Computed values

r2SCAN+rVV10 run on a shorted capacitor of polar (Pca21) Hf0.5Zr0.5O2 (001) between N-ended TiN(111) electrodes, 8 cation planes thick, ordered alloy, rock-salt TiN strained to fit the film, abrupt single-domain model, polarization counted from cubic fluorite, with 1/2 O added for each outermost cation at its top interface, polarized toward the top interface, planes counted from the interface that the polarization points away from (remark: not checked against measurements; an electrode reconstructed) finished: average cation Bader charge in cation layer 7 = 2.67 e, average cation Bader charge in cation layer 8 = 2.63 e
r2SCAN+rVV10 run on clean GaN(000-1) surface with gallium adatoms in a (2×2) arrangement, reaction PH3(g) → PH2* + H* (dissociative adsorption; PH2 goes to the Ga adatom and H to the N rest atom) at an adatom and the nearest rest atom (bare Ga and bare N), surface cell area 1.05 nm² (remark: this method missed its lab check on barriers; no saddle was found) finished: E_a (relative to the path's starting point) = 0.00 eV
r2SCAN ΔSCF on r2SCAN+rVV10 geometries run on amorphous HfO2 with 6.7 F per nm², surface Hf atom (bonded to 5 O and F, and to O of the adsorbate; 3.3 Å below the adsorbate-free surface's top heavy atom) beside intact adsorbed acetylacetone (enol), coverage 0.84 per nm² (remark: its lab check passed, but had no case like this; one small patch, and a learned potential made the glass; the surface is metastable, as it has a lower form; less sure for a transition metal in a compound) finished: binding energy offset of the hafnium 4f7/2 photoemission peak from the substrate's own peak = 0.69 eV, initial-state contribution to the substrate-referenced hafnium 4f7/2 binding-energy shift = 0.61 eV, screening component of the substrate-referenced hafnium 4f7/2 binding-energy shift = 0.08 eV
RPBE run on Cl diffusion along the coincidence interface of Cu(111) with Al-terminated wurtzite AlN(0001), domain-matched at 13:9 surface unit cells, 13.9° twist, AlN carrying strains of -2.2% and -2.2% (remark: the same calculation in r2SCAN missed its lab check; an idealized interface; may depend on the cell's width) finished: migration energy of the substitutional chlorine–copper vacancy complex along [-101] = 1.17 eV, migration energy of the substitutional chlorine–copper vacancy complex along [1-21] = 1.17 eV
rev-vdW-DF2 run on elementary step SiBr4* → SiBr3* + Br* on the Si-terminated (110) surface of Mo3Si at a preadsorbed Si coverage of 11.8 nm⁻², 1.35 nm² surface supercell (remark: not checked against measurements; the surface itself rearranges) finished: energy change of the surface reaction, each species adsorbed on its own = -1.13 eV
RPBE//r2SCAN+rVV10 run on rearranged bare monoclinic ZrO2(001) after replacement of 2.8 O/nm² with 2 Br each, reaction O(surface) + Br2(g) → 2 Br(surface) + 1/2 O2(g), surface unit cell of 1.07 nm² (remark: not checked against measurements; a rebuilt layer, which a real surface needn't reach) finished: integral reaction energy at this coverage, averaged from zero coverage = 0.49 eV
r2SCAN on HSE06 geometries run on 4H-CSi, defect pair of Mg replacing Si and B replacing Si (Mg_Si–B_Si), 4H polytype, charge -2, spin 1/2, on the quasi-cubic site of Si and the quasi-cubic site of Si, about C1 symmetry, nucleus: Mg with 4 C at 2.07 to 2.20 Å, part of the defect, 2.2 Å from the atom with the most spin finished: e²qQ/h for ²⁵Mg = 13.8 MHz, spin density integrated over the atom's Voronoi cell = 0.061 electrons
HSE06 on r2SCAN+rVV10 geometries run on an α-In2Se3-type monolayer of GaInSeTe2 (Te-Ga-Se-In-Te from the bottom), relaxed from a polar start, fourfold metal below and sixfold above (remark: not checked against measurements) finished: out-of-plane 2D polarization (positive upward) = -10.29 pC/m, electrostatic potential difference (top vacuum minus bottom vacuum) = -1.163 V
DFT (PBEsol) run on B monomer on Ti(0001) (remark: not checked against measurements; the program warned about an electronic state; one such structure, met by chance) finished: E_ads (free-atom reference) after it has entered or rearranged the surface = -7.089 eV
DFT (r2SCAN) run on F-modified Mo(110) (7.2 F nm⁻² added to the bare surface), recoil ejection of F from the surface, outermost F atom with 3 F-Mo bonds to the surface, recoil along the outward surface normal, 0.84 nm² cell, 0 K (remark: this method missed its lab check on differences between elements' cohesive energies) finished: single-point removal energy of neutral F with no geometry optimization = 5.39 eV
LDA on rescaled PBEsol geometries run on Pt [Fm-3m], (5 -1 1) surface, unreconstructed, vicinal to (100) (remark: not checked against measurements) finished: γ_surf = 2.4 J m-2
DFT (r2SCAN) run on Si3Ge (P-4m2) with Bi on 1.04% of the Si sites (3.8×10²⁰ cm⁻³), ordered alloy, periodic array of neutral dopants, site beside 2 Si and 2 Ge, at the undoped r2SCAN lattice, site symmetry mm2, no spin-orbit coupling (remark: not checked against measurements; another form is close in energy, and other methods may prefer it) finished: free electrons per dopant = 1
DFT (r2SCAN) run on Cu substituting for Ti at the Σ3 (112)[1-10] symmetric tilt grain boundary in rock-salt TiN, Ti-site substitution at the site of greatest compression, GB area per solute 0.88 nm² (remark: not checked against measurements) finished: segregation energy relative to a substitutional site in bulk TiN (negative = favorable segregation) = 0.44 eV
PBEsol with a finer k-mesh on r2SCAN+rVV10 geometries run on (001)-oriented polar orthorhombic Hf0.5Zr0.5O2 (space group Pca2_1) between short-circuited (110)-oriented tungsten electrodes, monodomain layer 8 cation planes thick, ordered cation sublattice, +1% strain along both in-plane axes, abrupt junctions, bcc W strained to be commensurate with the layer, P taken as the difference from cubic fluorite (remark: the same calculation in r2SCAN+rVV10 missed its lab check; includes any change in the interface's bonding) finished: ferroelectric modulation of the electron barrier height (polarisation away from minus towards the electrode) = -0.50 eV
HSEsol run on wurtzite OZn [P63mc], Ag replacing Zn (Ag_Zn), lowest formation energy configuration for each q (remark: not checked against measurements) finished: relaxation volume ΔV_rel of the +1 charge state, Fermi energy at the valence band edge = 7.5 Å3, Ω_rel for q = +1 with E_F at the conduction-band minimum = 9.8 Å3, rate of change of the formation energy with equibiaxial tensile strain in (001), charge +1, Fermi level at the top of the valence band = -129 meV/%, minimum ∂E_form/∂ε over orientations, uniaxial tension along [100] with lateral relaxation, charge state +1, Fermi level at E_v = -70 meV/%, formation energy change per unit tensile strain under [100] uniaxial stress, highest value over orientations, q = +1, E_F at the valence band maximum = -18 meV/%
PBE0-D3(BJ)//ωB97X-D3(BJ) run on gas-phase ligand exchange Hf(N(CH3)2)4 + AlCl3 → Hf(N(CH3)2)3Cl + Al(N(CH3)2)Cl2 (remark: not checked against measurements) finished: ΔH of reaction at 298 K = -65.5 kJ/mol
DFT (r2SCAN) run on PtAl2 [Fm-3m], interstitial I, I takes a site of Pt and pushes that atom out, under 1 bar each of HI and H2, if no compound forms (remark: not checked against measurements; the lowest interstitial has a host atom off its site, which may take a high barrier to reach; in the undisturbed crystal it would dissolve less, bind to vacancies much more strongly and perhaps move faster) finished: log10 of the iodine solubility (atoms per host atom) at 100 °C = -37.1, log10 of the iodine solubility (atoms per host atom) at 400 °C = -22.6, log10 of the iodine solubility (atoms per host atom) at 800 °C = -15.8
r2SCAN with half a core hole run on amorphous In-Ga-Zn-O (In:Ga:Zn = 1:1:2), O atom (of a hydroxyl; neighbours Ga at 1.87 Å (which has 4 O), In at 2.16 Å (5 O); H at 1.006 Å; 1.01 Å from the defect) at interstitial H (charge +1; as a hydroxyl; nearest metals Ga at 2.5 Å, Zn at 2.6 Å, Ga at 2.7 Å, In at 2.7 Å and In at 2.8 Å), broadening of 1 eV, energy axis shifted so the ZnO peak matches experiment (remark: not checked against measurements; a learned potential made the glass; includes a lasting rearrangement of the glass) finished: O K-edge absorption intensity at the top of peak 1 of 3 (as a cross section) = 0.75 Mb, O K-edge XAS intensity at the top of peak 2 of 3 (as a cross section) = 0.77 Mb, O K-edge absorption cross section at the 3rd of 3 peaks = 1.46 Mb
hybrid DFT (HSE06) run on beta-Ga2O3 [C2/m], Ca on Ga's site next to Mg on Ga's site, in its lowest form at each charge (remark: the pair may not be bound; the supercell may bias an open shell's anisotropy; not checked against measurements) finished: Fermi level above E_V at which the stable charge state changes between -1 and -2, for a hydrostatic volume change of -1.5% = 1.147 eV, Fermi level above E_V at which the stable charge state changes between -1 and -2, for a hydrostatic volume change of +1.5% = 1.158 eV, thermodynamic transition level ε(-1/-2) relative to the valence band maximum under -2% biaxial strain in the (001) plane = 1.158 eV, ε(-1/-2) − E_VBM under [100] uniaxial stress at -1% strain = 1.154 eV, ε(-1/-2) − E_VBM under [100] uniaxial stress at +1% strain = 1.148 eV
G0W0@ωB97X-D3(BJ)//ωB97X-D3(BJ) run on gaseous RhCp(CO)(OH2), name: aqua(carbonyl)(cyclopentadienyl)rhodium (remark: not checked against measurements) finished: binding energy of occupied level 7, counted from the highest, with levels of like energy grouped = 12.9 eV, binding energy of occupied level 8, counted from the highest, with levels of like energy grouped = 13.4 eV, binding energy of occupied level 9, counted from the highest, with levels of like energy grouped = 13.9 eV, binding energy of occupied level 10, counted from the highest, with levels of like energy grouped = 14.0 eV, binding energy of occupied level 11, counted from the highest, with levels of like energy grouped = 14.6 eV, binding energy of occupied level 12, counted from the highest, with levels of like energy grouped = 14.9 eV
transition-state theory on RPBE//r2SCAN+rVV10 run on β-Si3N4(0001) surface with 6.0 NH2/nm² and 6.0 NH/nm², reaction N-H* + SiBr4 → N-SiBr3* + HBr (first ligand exchange), 1.50 nm² surface cell (remark: r2SCAN+rVV10 missed its lab check on barriers; this method's largest rise lies between other states) finished: lg(r/s⁻¹) per vacant site for reaction from the gas phase at 100 °C and 1 Torr = -14.7, lg(r/s⁻¹) per vacant site for reaction from the gas phase at 200 °C and 1 Torr = -11.6, lg(r/s⁻¹) per vacant site for reaction from the gas phase at 300 °C and 1 Torr = -9.5, lg(r/s⁻¹) per vacant site for reaction from the gas phase at 400 °C and 1 Torr = -8.0
hybrid DFT (HSE06) run on interstitial H near the a-La2O3/a-HfO2 interface, 0.7 Å inside a-La2O3 from interface 1, coordinated by 1 O (q = +1) or by 1 Hf and 2 La (q = -1) (remark: one site in one model; a metastable level; its depth differs with its charge; this method missed its lab check) finished: +1/0 CTL referenced to the VBM of amorphous La2O3 = 4.65 eV, depth of the (+1/0) defect level below the conduction band edge of amorphous La2O3 = 0.07 eV, +1/0 CTL referenced to the VBM of amorphous HfO2 = 5.34 eV, depth of the (+1/0) defect level below the conduction band edge of amorphous HfO2 = 0.22 eV
r2SCAN+rVV10 run on (10-14) facet of NiCl2, ligand transfer Cl* + HBr → Br* + HCl, which hands Br to a top Ni atom (originally bonded to 5 Cl), surface unit cell of 1.44 nm² (remark: this method missed its lab check on barriers; includes a rearrangement after desorption; the saddle may be that of another motion) finished: effective barrier including desorption, defined as the largest rise from any state to a later state = 1.40 eV
PBEsol on HSE06 geometries run on wurtzite AlN, defect pair of S replacing N and S replacing N (S_N–S_N), spin-1/2 center with charge -1, near-Cs symmetry finished: total net spin on aluminum atoms = 0.63 electrons, total net spin on nitrogen atoms = 0.36 electrons, total net spin on sulfur atoms = 0.00 electrons